Calculated properties

* Hf2Zr2GaSi (space group C2): PET-MAD-S 1.6 (machine-learned potential) bulk modulus 104 GPa
* Pd2Au2AgCu2 (space group #12): BEEF-vdW formation energy -0.09 eV/atom
* AgCoCl3, neutral silver-site vacancy (VAg) in a sheet, 20-atom host supercell: vdW-DF2 (remark: not the ground state; doubtful) work function 6.86 eV
* SrRuOsO6 (11-20) (space group #149), t_film = 5.3 Å: PBEsol net magnetic moment 0.00 μB/atom
* SnGe9 (space group Imm2), neutral Ge vacancy (site 5 of 5), 30-atom cell, Ge-rich: r2SCAN formation energy 2.91 eV
* Sr2Pt4Zn3Ga (space group #115), neutral gallium-on-zinc antisite (GaZn) (4-fold site), 30-atom host supercell: r2SCAN+SOC density of states within about 0.4 eV of the Fermi level 0.340 states/eV per atom
* RbK2TeH (space group P4/mmm), As substituting for Te, 1 in 8: r2SCAN+rVV10 net spin moment of the cell 1 μB, largest spin moment on one atom 0.749 μB
* ordered LaPt2Ga1.5Al0.5 (space group #115), neutral platinum-site vacancy (VPt) (site 2 of 3), relative to the pure elements, supercell of 30 atoms: WC (remark: doubtful: it includes the strain energy of another functional's geometry) formation energy 1.59 eV
* LaPtCu4 (space group #187), substitutional cobalt on the platinum site (CoPt), 1 out of 6: r2SCAN density of states within about 0.4 eV of the Fermi level 0.463 states/eV per atom
* Zr3GeO (100) (space group #63), t_film = 5.3 Å: PBEsol surface energy 1.96 J/m2
* W4Mo2C3 (space group Cm): LDA density of states within about 0.2 eV of the Fermi level 0.599 states/eV per atom
* Ba5As2 (space group #15): PBEsol volume 40.0 Å³/atom
* Pt2Ag3 (space group R-3m), Cd substituting for Ag (next to 6 Ag and 6 Pt), 1 in 21: r2SCAN substitution energy -0.59 eV
* Co2PdNi (space group P-6m2), neutral Ni vacancy, 36-atom cell, from the pure elements: SevenNet-l3i5 (machine-learned potential) formation energy 1.70 eV
* TaMo3 (001) (space group #129), t_film = 12.7 Å: PBEsol work function 4.07 eV
* NbTe2 (space group P63/mmc): rev-vdW-DF2 density of states within about 0.4 eV of the Fermi level 0.669 states/eV per atom
* Cu2MoTe4 (space group #82), neutral tellurium-site vacancy (VTe), relative to the pure elements, supercell of 35 atoms: r2SCAN+rVV10 formation energy 2.90 eV
* InAl2As2Sb (space group #6), substitutional titanium on the indium site (TiIn) (next to 3 As and 1 Sb), 1 out of 4: HSE12 computed widest gap near the Fermi level 1.420 eV, computed gap between filled and empty levels 1.420 eV, net spin moment of the cell 1 μB, largest spin moment on one atom 0.912 μB
* NaLiZnO2 (space group #156), substitutional indium on the zinc site (InZn), 1 out of 9: r2SCAN+D4 computed widest gap near the Fermi level 1.929 eV, computed gap between filled and empty levels 0.000 eV
* ordered Hf0.5Zr0.5MoO5 (space group #2): CHGNet 0.3.0+D3(BJ) (machine-learned potential) volume 16.1 Å³/atom
* Cs2GeBr6 (space group #225): PET-OMAD-S+D3(BJ) (machine-learned potential) shear modulus (Hill average) 10.17 GPa, Young's modulus (Hill average) 25.56 GPa, elastic constant C11 26.33 GPa, elastic constant C12 13.11 GPa, elastic constant C44 13.57 GPa, Poisson's ratio (Hill average) 0.257
* WAs2 (space group #12), substitutional hafnium on the tungsten site (HfW), 1 out of 12: PBEsol substitution energy -1.83 eV
* EuHgPb (space group P63mc), (10-10) surface, 12.9 Å film: PBEsol surface energy 0.87 J/m2
* Hf2NbWC4 (space group C2/m): r2SCAN volume 11.5 Å³/atom
* rock-salt ZrC (space group #225): OFR2 density of states within about 0.4 eV of the Fermi level 0.151 states/eV per atom
* rock-salt KCl: mBJ computed widest gap near the Fermi level 8.260 eV, computed gap between filled and empty levels 8.260 eV; vs expt.: band gap 8.2 eV
* Sc5AsSe4 (100) (space group #71), t_film = 3.8 Å: rev-vdW-DF2 density of states within about 0.2 eV of the Fermi level 0.952 states/eV per atom
* BeCdSi2P4 (space group #40): PET-OMat-S (machine-learned potential) shear modulus (Hill average) 37.69 GPa, Young's modulus (Hill average) 96.44 GPa, highest zone-centre vibration of the computed cell 614.6 cm⁻¹, Poisson's ratio (Hill average) 0.279, longitudinal speed of sound in a polycrystal 6.195 km/s, transverse speed of sound in a polycrystal 3.427 km/s
* MgLa12Al3 (space group P4/mmm), neutral Mg-on-La antisite (site 1 of 5), 32-atom cell, from the pure elements: r2SCAN formation energy -0.16 eV
* Ba2ZnAl2 (space group Immm), (010) surface, 6.8 Å film: EV93 work function 2.37 eV
* beta-CuCNS (space group #160): HSE06 lattice constant a 3.889 Å, lattice constant c 16.41 Å; vs expt.: a = 3.856, c = 16.453 Å (β, 3R, single crystal, X-ray diffraction)
* YSc2InN4 (space group Imma), (110) surface, 11.5 Å film: r2SCAN surface energy 1.12 J/m2